Simulation summary

| Crystal | Symmetry | System | Functional | Remark | Result | lab value |
|---|---|---|---|---|---|---|
| Bi2SeS2 | Pnma | temperature: 600, bands: hse06, carriers: electrons, doping: 19 | perturbation theory (r2SCAN) | - | clamped-ion permittivity ε$_{∞}$ used for AMSET transport calculations 12.8 | - |
| LaGaTeO6 | P-31c | temperature: 300, mass of: La, mass: 23.0 | Boltzmann equation in r2SCAN, with La's mass set to 23 | - | coherence fraction κ$_{C}$/(κ$_{P}$ + κ$_{C}$) at 300 K from r2SCAN BTE calculations with one element's mass modified 5.61 %; four-phonon scattering fraction for heat-carrying modes at 300 K from the Boltzmann transport equation with r2SCAN and an altered atomic mass for one element 2.9 %; phonon mean free path at 50% cumulative lattice thermal conductivity at 300 K (BTE, r2SCAN, one element's mass changed) 37.6 nm; κ$_{ph}$,a (300 K, r2SCAN BTE, modified mass for one atomic species) 10.59 W m⁻¹ K⁻¹; κ$_{l}$,b (300 K, BTE, r2SCAN, mass substitution on one element) 10.59 W m⁻¹ K⁻¹; c-axis lattice thermal conductivity at 300 K from the Boltzmann transport equation in r2SCAN with the atomic mass of one element altered 6.85 W m⁻¹ K⁻¹ | - |
| In$_{2}$V$_{2}$O$_{7}$(20$\bar{1}$) slab | C2/m, no. 12 | - | r²SCAN | - | surface energy γ 0.89 J m-2 | - |
| YHf2N3 | P-3m1 | - | Ziman's formula (on r2SCAN's electron-phonon coupling, with PBEsol's spin-orbit correction) | - | phonon-limited (1/ρ)(dρ/dT) at T = 300 K 0.434 % per K | - |
| scandium tungstate | Pbcn, no. 60 | - | an independent-particle absorption spectrum (r2SCAN, shifted to HSE06's gap) | - | calculated optical absorption edge minus bandgap 0.12 eV; Δn at 589 nm 0.010; n at 589 nm 1.81 | - |
| ScPdSn | P$\bar{6}$2m, no. 189 | - | r²SCAN | - | ΔE$_{f}$ -0.88 eV/atom | - |
| Sn$_{5}$Te$_{6}$ | C2/m, no. 12 | temperature: 300 | Boltzmann equation in PET-MAD, on a structure that the potential relaxed and DFT didn't | without scattering by electrons; metallic, and in good metals electrons carry most of the heat; the lattice part leaves out scattering by electrons, so may be too high | mean phonon thermal conductivity κ$_{ph}$ at 300 K from the Peierls-Boltzmann equation with a learned interatomic potential 1.19 W m⁻¹ K⁻¹; BTE-calculated κ$_{latt}$ in the direction of easiest heat flow at 300 K (ML interatomic potential) 1.50 W m⁻¹ K⁻¹; LTC in the most thermally resistive direction at 300 K from the phonon Boltzmann equation with MLIP force constants 1.00 W m⁻¹ K⁻¹; max-to-min anisotropy ratio of the phonon thermal conductivity at 300 K from BTE calculations with a machine-learned force field 1.51; mean lattice contribution to the thermal conductivity at 300 K with all elements monoisotopic (Boltzmann equation, machine-learnt potential) 1.20 W m⁻¹ K⁻¹; lattice thermal conductivity κ$_{a}$ at 300 K (Boltzmann transport, ML potential) 1.25 W m⁻¹ K⁻¹ | - |
| Ba$_{7}$Bi$_{3}$O$_{2}$ | I4/mmm, no. 139 | - | r2SCAN, intrinsic part, bands filled at 300 K | - | r²SCAN intrinsic SHC for a spin current polarized along its flow direction 97 ħ/e S/cm; spin Hall conductivity (r2SCAN) -96 ħ/e S/cm | - |
| half-Heusler HfCoBi | - | - | r2SCAN+rVV10 | - | atomic volume 19.2 Å3/atom | - |
| α-titanium aluminum carbide 312 | - | - | r2SCAN+rVV10 | - | ρ 4.27 g/cm³; decomposition energy ΔE$_{d}$ (compound minus competing phases) -9 meV per atom; cohesive energy 6.55 eV/atom; N(E$_{F}$) 0.28 per eV per atom | density 4.2 g/cm³ (312 MAX phase) |
| ErSiO | P$\bar{3}$m1, no. 164 | - | r2SCAN+rVV10 | - | ρ 6.94 g/cm³; decomposition energy ΔE$_{d}$ (compound minus competing phases) 272 meV per atom; N(E$_{F}$) 0.19 per eV per atom | - |
| Cs$_{2}$NaVO$_{4}$ | P2$_{1}$/m, no. 11 | - | r2SCAN+rVV10 | - | degree of cancellation of the positive thermal expansivity contribution by negative-γ phonon modes at T = 300 K (r2SCAN meta-GGA) 0.00 % | - |
| chalcopyrite magnesium silicon arsenide | - | - | r2SCAN+rVV10 | - | lattice contribution to the thermal conductivity along a at 300 K (Boltzmann transport, r2SCAN functional) 19.75 W m⁻¹ K⁻¹; lattice contribution to the thermal conductivity along b at 300 K (Boltzmann transport, r2SCAN meta-GGA) 19.75 W m⁻¹ K⁻¹; κ$_{L}$ along c at 300 K (r2SCAN-BTE) 19.78 W m⁻¹ K⁻¹; phonon MFP at 50% of cumulative κ$_{L}$ at 300 K from the Boltzmann transport equation with r2SCAN 217.0 nm; direction-averaged phonon thermal conductivity of the isotopically pure crystal at 300 K from the Boltzmann transport equation with r2SCAN 19.98 W m⁻¹ K⁻¹; Γ$_{4ph}$/Γ$_{total}$ of heat-carrying phonons at 300 K (r2SCAN, BTE) 10.4 % | - |
| Be2TeSe | I-42d | - | G0W0 from r2SCAN, with spin-orbit coupling where it matters, averaged at 300 K, over all directions | - | direction-averaged hole mass from G0W0 0.545 m_e | - |
| Ag$_{2}$CdSiSe$_{3}$S | Cm, no. 8 | bands: hse06, direction: fastest, kelvin: 300, field: 100, length: 50, deformation: 1.5 | ensemble Monte Carlo (on r2SCAN's valleys corrected by HSE06, with an input set by hand) | with an input chosen by hand, with imaginary phonons left out | maximum electron drift velocity 1.526 10⁷ cm/s; E-field to attain 90% of max. electron velocity 26 kV/cm; threshold field E$_{th}$ for peak electron velocity 35 kV/cm; drop in electron drift velocity from its peak to its value at twice the peak field 27 %; drift velocity of electrons in an electric field of 100 kV/cm 0.90 10⁷ cm/s; average electron energy at 100 kV/cm 0.691 eV | - |
| HgCd$_{3}$Se$_{4}$ | P$\bar{4}$3m, no. 215 | - | HSE06 with spin-orbit coupling | - | calculated VBM–CBM gap 0.93 eV | - |
| HfNiAu | I4mm | - | r²SCAN | - | degree of current spin polarization (negative when minority-spin dominated) 0.00 %; minimum plasma frequency over all directions 3.65 eV; largest principal plasma frequency 4.73 eV; ρλ product 15.5 10⁻¹⁶ Ω m²; ρλ along the best axis 14.0 10⁻¹⁶ Ω m²; highest ρλ among the transport axes 19.6 10⁻¹⁶ Ω m² | - |
| Fe$_{13}$Co$_{2}$ | C2/m, no. 12 | - | GGA-PBEsol | - | average transport spin polarization P (phonon scattering only) 42 %; highest spin polarisation of the phonon-limited conductivity along any direction 46 %; unsigned mean current spin polarisation with phonon scattering alone 42 %; ρ$_{el}$-ph (T = 300 K, lowest-resistivity direction) 8.10 μΩ·cm | - |
| SrV$_{3}$O$_{8}$ | C2/c, no. 15 | - | r2SCAN+U | - | calculated smallest valence-to-conduction band separation at the same k-point 1.08 eV | - |
| Ag2Pd14Te9 | I4/m | - | HSE | - | calculated VBM–CBM gap 0.00 eV | - |
| La$_{2}$Ni$_{4}$ZnGe$_{3}$ | P$\bar{4}$m2, no. 115 | - | r²SCAN | - | ρ$_{ph}$(300 K) along the best-conducting direction (r2SCAN, SOC-corrected where applicable) 40.20 μΩ·cm | - |
| TaV$_{3}$(331) slab | Fm$\bar{3}$m, no. 225 | - | r²SCAN | - | WF 4.02 eV | - |
| YPd$_{2}$In(11$\bar{2}$3) slab | P6$_{3}$/mmc, no. 194 | - | r²SCAN | - | surface energy γ 1.35 J m-2 | - |
| Mg$_{2}$ZnTe$_{3}$ | Cc, no. 9 | - | r2SCAN+rVV10 | - | magnetic moment per atom 0.00 μB per atom | - |